Calculated properties

| Formula | System | Theory | Remark | Difference in gas-referenced transition-state energy between the covered and clean surfaces (covered − clean) [eV] |
|---|---|---|---|---|
| reaction Ru(Me-amd)2(CO)2* → Ru(CH3NC(CH3)NCH2)(Me-amd)(CO)2* + H* on Al-terminated RuAl(100) precovered with 4.3 C2H5 per nm² | 1.61 nm² cell, Me-amd: N,N'-dimethylacetamidinate | r2SCAN+rVV10//rev-vdW-DF2 | the same calculation in rev-vdW-DF2 missed its lab check on clean surfaces' barriers; it binds differently on the clean surface | 0.92 |
| the reaction AlH(CH3)2* → AlH(CH3)* + CH3* on Al/Sc-terminated Al3Sc(111) precovered with 8.6 CH3 per nm² | 1.16 nm² cell | r2SCAN+rVV10//rev-vdW-DF2 | the same calculation in rev-vdW-DF2 missed its lab check on clean surfaces' barriers; it binds differently on the clean surface | 2.01 |
| formation of CoCl* and Cl* from CoCl2* on the Al/Co-terminated CoAl(110) slab at an initial coverage of 17.6 Co* per nm² | simulation cell of 0.91 nm² in the surface plane | RPBE//rev-vdW-DF2 | the barrier may be too high, as the path starts above the reactants' lowest state; may include the slab's own magnetism; the clean surface's value is doubtful | 0.00 |
| reaction AlH3(N(CH3)3)* → AlH3* + N(CH3)3* on Al/Ni-terminated NiAl(110) precovered with 3.0 (EtCp) per nm² | simulation cell of 1.64 nm² in the surface plane | rev-vdW-DF2 | this method missed its lab check on clean surfaces' barriers; the layer rearranges into a higher form than its reference, and a lower one may exist; only an estimate, as no saddle converged; the clean surface's cell may differ in width; the clean surface's value is doubtful | 0.64 |
| dissociation of adsorbed MoF6 into adsorbed MoF5 and F on the I-covered, Si-terminated Mo3Si(110) surface (5.2 I nm⁻²) | simulation cell of 1.35 nm² in the surface plane | r2SCAN+rVV10//rev-vdW-DF2 | the same calculation in rev-vdW-DF2 missed its lab check on clean surfaces' barriers; it binds differently on the clean surface | -0.09 |
| reaction Ru(EtCp)(dmpd)* + O* → Ru(CH3C(CH2)CHC(CH2)CH2)(EtCp)* + OH* on Ru(10-15) precovered with 5.9 O per nm² | 1.69 nm² cell, dmpd: 2,4-dimethylpentadienyl | optB88-vdW//rev-vdW-DF2 | the same calculation in rev-vdW-DF2 missed its lab check on clean surfaces' barriers; the barrier may be far too high, as the path may not begin at the reactant's lowest pose; the layer rearranges into a higher form than its reference, and a lower one may exist; the search may have missed a lower arrangement of the layer; the clean surface's cell may differ in width | 2.07 |
| the reaction SiHCl3* → SiHCl2* + Cl* on Ni/Si-terminated NiSi(111) precovered with 1.9 (EtCp) per nm² | 1.54 nm² cell | rev-vdW-DF2 | this method missed its lab check on clean surfaces' barriers; the layer rearranges into a higher form than its reference, and a lower one may exist; the clean surface was searched harder than the layer; the clean surface's cell may differ in width | 0.28 |
| dissociation of adsorbed TaI5 into adsorbed TaI4 and I on the Ta-covered, Si-terminated TaSi2(10-12) surface (17.7 Ta nm⁻²) | simulation cell of 1.53 nm² in the surface plane | r2SCAN+rVV10//rev-vdW-DF2 | the same calculation in rev-vdW-DF2 missed its lab check on clean surfaces' barriers; the layer has a lower arrangement that the search missed; the surface itself rearranges; the clean surface was searched harder than the layer; only an estimate, as no saddle converged; a reactant or product has no intact minimum; the clean surface's value is doubtful | -6.14 |
| reaction Ir(CH2CHCHCH2)(Cp)* → Ir(Cp)* + CH2CHCHCH2* on Ir(111) precovered with 7.4 O per nm² | simulation cell of 1.61 nm² in the surface plane | RPBE//rev-vdW-DF2 | DFT didn't follow the whole path; the clean surface's value is doubtful; it binds differently on the clean surface | -0.04 |
| MoOCl4* dissociation to MoCl4* + O* on Al/Mo(321) with 5.4 Al atoms/nm² | simulation cell of 1.11 nm² in the surface plane | rev-vdW-DF2 | this method missed its lab check on clean surfaces' barriers; the clean surface's value is doubtful | 1.83 |
| the reaction H2* → 2 H* on Si-terminated tetragonal WSi2(112) precovered with 9.6 Cl per nm² | 1.24 nm² cell | r2SCAN+rVV10//rev-vdW-DF2 | the same calculation in rev-vdW-DF2 missed its lab check on clean surfaces' barriers; the barrier may be far too high, as the path may not begin at the reactant's lowest pose; the saddle has no imaginary mode on a rigid slab; the surface itself rearranges; counts from the reactant's rearranged layer; the search may have missed a lower arrangement of the layer; may include a further rebuilding of the surface; DFT didn't follow the whole path; it binds differently on the clean surface | 0.00 |
| SiH2I2* → SiHI2* + H* elementary reaction on Si-terminated PtSi ((011) facet, axes b < a < c) with an Cl precoverage of 6.3 per nm² | simulation cell of 1.58 nm² in the surface plane | r2SCAN+rVV10//rev-vdW-DF2 | the same calculation in rev-vdW-DF2 missed its lab check on clean surfaces' barriers; the surface itself rearranges; it binds differently on the clean surface | 1.22 |